We ran PBE on Zr substituting for La in LaNbO4 (space group I41/a) (1 in 4) (remark: doubtful) and found that its largest spin moment on one atom is 0.263 μB.

We ran HSEsol on V_W^× in WMoSSe3 (space group P3m1) (24 atoms per supercell) and found that its largest spin moment on one atom is 0.006 μB.

We ran vdW-DF2 on a 2D sheet of CrBr3 (chromium tribromide) (space group R-3) (1-layer-thick film) and found that its largest spin moment on one atom is 3.160 μB.

When the (0001) surface of Fe2O3 (ferric oxide) (space group R-3c) (slab thickness = 8.9 Å) is calculated with PBE, the largest spin moment on one atom is 3.520 μB.

When hexagonal perovskite rubidium nickel chloride is calculated with PBE, the largest spin moment on one atom is 1.422 μB. Measurements on it find an ordered moment of 1.6 μB (for Ni, extrapolated to 0 K).

When a sheet of AgCrP2Se6 (space group C2) (2 layers) is calculated with r2SCAN, the largest spin moment on one atom is 3.081 μB.

When rhombohedral bismuth ferrite is calculated with optB88-vdW, the largest spin moment on one atom is 3.619 μB. Measurements on BiFeO3 (R3c) find an ordered moment of 3.8 μB (for Fe, approximate).

We ran PBEsol+U on HgMnRbCsF6 (space group F-43m) and found that its largest spin moment on one atom is 4.631 μB.

We ran HSE03 on Fe2BiScO6 (space group R3) (remark: not the ground state) and found that its largest spin moment on one atom is 3.968 μB.

We ran LDA on VTi2HfO8 (space group Cm) and found that its largest spin moment on one atom is 0.646 μB.

When the (001) surface of Cr2VO6 (space group P42/mnm) (slab thickness = 8.6 Å) is calculated with RPBE, the largest spin moment on one atom is 2.276 μB.

When the (100) surface of MnSeO3 (manganese selenite) (space group Pnma) (slab thickness = 6.0 Å) is calculated with r2SCAN (remark: not the ground state), the largest spin moment on one atom is 4.531 μB.

We ran r2SCAN on V_Hf^× in Hf2N2O (space group I4/mmm) (25 atoms per supercell) (remark: doubtful) and found that its largest spin moment on one atom is 0.491 μB.

When V_Sb^× in K2SbNbO6 (space group Pmm2) (40 atoms per supercell) is calculated with r2SCAN, the largest spin moment on one atom is 0.640 μB.

When the (001) surface of wolframite nickel tungstate (slab thickness = 4.9 Å) is calculated with HSE06, the largest spin moment on one atom is 1.724 μB.

We ran PBEsol on a neutral F vacancy (site 2 of 4) in CsAs4F13 (space group I-4) (36-atom cell) (remark: doubtful) and found that its largest spin moment on one atom is 0.138 μB.